Calculated properties

cubic ordered Sn0.625Si0.375 (P-43m)
functional: optB86b-vdW
volume: 29.6 Å³ per atom

monoclinic VNb3C2Si2 (Pm)
functional: r2SCAN+D3(BJ)
volume: 13.2 Å³ per atom

orthorhombic WV2Ge2Si4 (C222)
functional: BEEF-vdW
volume: 13.7 Å³ per atom

monoclinic InSnRbBr4Cl2 (C2)
functional: HISS
volume: 37.5 Å³ per atom

La2YFe3Si6 (C2/m)
functional: SG4
volume: 17.1 Å³ per atom

trigonal CrAu2O2 (P-3m1), +0.5% equibiaxial strain in (0001)
functional: CHGNet 0.3.0 (machine-learned potential)
volume: 13.9 Å³ per atom

tetragonal AlKGeO4 (I-4)
functional: DFT-LDA
volume: 15.2 Å³ per atom

trigonal VNbCSn (P-3m1)
functional: r²SCAN
volume: 14.7 Å³ per atom